Simulation summary

At the PBEsol level, trigonal lithium niobium tungsten oxide LiNbWO6 in P3 shows a calculated band gap of 2.75 eV.